LAK on r2SCAN geometries gives an O atom (bonded to 3 Ga; 2.68 Å from the defect) at an O vacancy with one H 2.9 Å away (charge -1; as H on metal; the missing O was bonded to 2 In and 2 Ga; the metals nearest to the vacant site are Zn at 0.9 Å, In at 2.2 Å, In at 2.4 Å, Ga at 2.6 Å and Zn at 3.4 Å) in amorphous In-Ga-Zn-O (In:Ga:Zn = 2:3:1) (remark: such values missed their lab check; a learned potential made the glass; metals trap two of the electrons, and in HSE06 such forms are almost never as stable as charge +1; the sign means little, as η is near 1) a ¹⁷O quadrupole coupling C_Q (eQV_zz/h) of 4.09 MHz. r2SCAN gives an O atom (bonded to 2 In and 1 Ga at 1.84 to 2.16 Å) in amorphous In-Ga-Zn oxide (In:Ga:Zn = 3:2:1) (defect-free, quenched sample 7) (remark: such values missed their lab check; a learned potential made the glass) a ¹⁷O quadrupole coupling C_Q (eQV_zz/h) of 2.55 MHz and a quadrupolar asymmetry parameter ηQ of 0.28. r2SCAN gives an O atom (bonded to 3 In and 1 Zn; to 3 In without the defect; 3.63 Å from the defect) at interstitial H (charge -1; as a hydroxyl; nearest metals In at 2.5 Å, In at 2.7 Å, In at 2.8 Å, Ga at 2.8 Å and Ga at 2.9 Å) in amorphous In-Ga-Zn oxide (In:Ga:Zn = 10:1:1) (remark: such values missed their lab check; a learned potential made the glass; it may ionize in a larger cell; metals trap two of the electrons, and in HSE06 such forms are almost never as stable as charge +1) a ¹⁷O quadrupole coupling C_Q (eQV_zz/h) of 3.78 MHz and a quadrupolar asymmetry parameter ηQ of 0.79. HSE06 on r2SCAN geometries gives an O atom (bonded to 3 Ga at 1.87 to 1.92 Å) in amorphous Ga-Zn oxide (Ga:Zn = 2:1) (defect-free, quenched sample 6) (remark: such values missed their lab check; a learned potential made the glass) a ¹⁷O quadrupole coupling C_Q (eQV_zz/h) of 6.88 MHz. LAK on r2SCAN geometries gives an O atom (bonded to 2 In and 2 Zn; 3.16 Å from the defect) at an O vacancy (charge +2; the missing O was bonded to 2 In and 2 Zn; nearest metals In at 2.2 Å, Zn at 2.3 Å, Zn at 2.5 Å, In at 2.7 Å and Zn at 2.9 Å) in amorphous In-Zn oxide (In:Zn = 1:1) (remark: such values missed their lab check; a learned potential made the glass; includes a lasting rearrangement of the glass) a ¹⁷O quadrupole coupling C_Q (eQV_zz/h) of -2.19 MHz. HSE06 on r2SCAN geometries gives an O atom (bonded to 3 In and 1 Ga; 3.96 Å from the defect) at an O vacancy holding one H (charge -1; as H on metal; the missing O was bonded to 2 In and 2 Zn; nearest metals Zn at 1.9 Å, In at 2.2 Å, In at 2.3 Å, Zn at 2.3 Å and Zn at 3.0 Å) in amorphous In-Ga-Zn-O (In:Ga:Zn = 3:1:1) (remark: such values missed their lab check; a learned potential made the glass; it may ionize in a larger cell; metals trap two of the electrons, and in HSE06 such forms are almost never as stable as charge +1) a ¹⁷O quadrupole coupling C_Q (eQV_zz/h) of 3.44 MHz. HSE06 on r2SCAN geometries predicts that an O atom (bonded to 4 In at 2.06 to 2.32 Å) in amorphous indium zinc oxide with an atomic In:Zn ratio of 5:1 (quenched, defect-free, sample ID 4) (remark: such values missed their lab check; a learned potential made the glass) has a ¹⁷O quadrupole coupling C_Q (eQV_zz/h) of -2.13 MHz. LAK on r2SCAN geometries predicts that an O atom (bonded to 1 In, 1 Ga and 2 Zn; 2.72 Å from the defect) at an O vacancy (charge +2; the missing O was bonded to 3 In and 1 Zn; nearest metals In at 2.2 Å, Zn at 2.4 Å, In at 2.4 Å, In at 2.5 Å and Zn at 2.8 Å) in amorphous In-Ga-Zn-O (In:Ga:Zn = 2:1:3) (remark: such values missed their lab check; a learned potential made the glass; the sign means little, as η is near 1) has a ¹⁷O quadrupole coupling C_Q (eQV_zz/h) of 2.76 MHz. r2SCAN gives an O atom (bonded to 2 In and 2 Zn; 3.31 Å from the defect) at an O vacancy (charge +2; the missing O was bonded to 3 Zn; nearest metals Zn at 2.1 Å, Zn at 2.2 Å, Zn at 2.8 Å, Zn at 2.8 Å and Zn at 3.2 Å) in amorphous indium zinc oxide with an atomic In:Zn ratio of 1:2 (remark: such values missed their lab check; a learned potential made the glass) a ¹⁷O quadrupole coupling C_Q (eQV_zz/h) of -2.04 MHz and a quadrupolar asymmetry parameter ηQ of 0.63. r2SCAN gives an O atom (bonded to 3 In and 1 Ga at 1.94 to 2.34 Å) in amorphous In-Ga oxide (In:Ga = 2:1) (defect-free, quenched sample 6) (remark: such values missed their lab check; a learned potential made the glass) a ¹⁷O quadrupole coupling C_Q (eQV_zz/h) of -2.62 MHz and a quadrupolar asymmetry parameter ηQ of 0.75. HSE06 on r2SCAN geometries gives an O atom (bonded to 4 Zn at 1.92 to 2.04 Å) (the higher in coupling of 2 such) in amorphous indium zinc oxide with an atomic In:Zn ratio of 1:5 (quenched, defect-free, sample ID 3) (remark: such values missed their lab check; a learned potential made the glass; the sign means little, as η is near 1) a ¹⁷O quadrupole coupling C_Q (eQV_zz/h) of 1.15 MHz. r2SCAN predicts that an O atom (bonded to 2 In, 1 Ga and 1 Zn; to 2 In and 1 Ga without the defect; 3.13 Å from the defect) at an O vacancy holding two H (charge 0; as two H on metals; the missing O was bonded to 1 In, 1 Ga and 2 Zn; nearest metals Ga at 1.6 Å, Zn at 1.9 Å, In at 2.5 Å, Zn at 2.7 Å and Zn at 3.4 Å) in amorphous In-Ga-Zn-O (In:Ga:Zn = 4:2:3) (remark: such values missed their lab check; a learned potential made the glass) has a ¹⁷O quadrupole coupling C_Q (eQV_zz/h) of 2.65 MHz and a quadrupolar asymmetry parameter ηQ of 0.79.